Computed values

When Mo2Te3S in Cm is calculated with rev-vdW-DF2, the theoretical direct band gap is 0.941 eV. When the (1 1 1) surface plane of L12 Fe$_{3}$Pt in Pm-3m (8.6 Å thick) is calculated with LDA, the total magnetic moment per atom is 2.13 μB per atom. When the (0 1 0) surface plane of CsRbSiBrI$_{5}$ in Imm2 (15.9 Å thick) is calculated with LDA (remark: doubtful: it includes the strain energy of another functional's geometry), the surface energy is 0.14 J m-2. We ran PET-OMat-S (machine-learned potential) on WMoAl$_{10}$ in P312 and found that its formation energy from the elements is -0.19 eV atom⁻¹. When InGa$_{2}$Al$_{3}$Sb$_{6}$ in C2 is calculated with GGA-PBE, the theoretical direct band gap is 0.360 eV. When Cl substituting for S (site 1 of 3) in a sheet of Pt$_{4}$SeS$_{7}$ (1 of 21 replaced) is calculated with GGA-PBEsol (remark: doubtful: the moment doesn't fit the electron count, so bands are partly filled on this k-mesh), the theoretical widest band gap in the vicinity of the Fermi level is 1.284 eV and the theoretical energy of the lowest unoccupied state relative to the highest occupied state is 0.000 eV. When Hg substituting for In (next to 1 In and 3 Te) in In$_{3}$GaTeSe$_{3}$ in P3m1 (1 of 12 replaced) is calculated with BLYP+D3(BJ) (remark: doubtful), the net spin magnetization integrated over the cell is 0.000 μB and the maximum local spin moment is 0.000 μB. When a neutral Cu interstitial in Sn3SiGe4 in P-43m (32-atom cell) is calculated with GGA-PBE, the maximum host-atom displacement is 0.106 Å. When K$_{3}$Na in Fm-3m is calculated with PET-OMAD-S (machine-learned potential), the ΔE$_{mix}$ vs. Im-3m K and Im-3m Na is 18.21 meV per atom. When Sn substituting for In in In$_{2}$AlGaAs$_{3}$Sb in Pmm2 (1 of 8 replaced) is calculated with PET-OMAD-S (machine-learned potential), the ΔE$_{sub}$ is 0.36 eV. We ran HSE06@PBE on a neutral Bi interstitial in Li2NbBiO6 in R3 (40-atom cell) and found that its theoretical widest band gap in the vicinity of the Fermi level is 2.152 eV, its theoretical energy of the lowest unoccupied state relative to the highest occupied state is 0.656 eV, its net spin magnetization integrated over the cell is 0.999 μB and its maximum local spin moment is 0.120 μB. We ran MACE-MPA-0 (machine-learned potential) on the (11-20) surface of γ-MoC in P-6m2 (4.3 Å film) and found that its surface energy is 3.13 J m-2.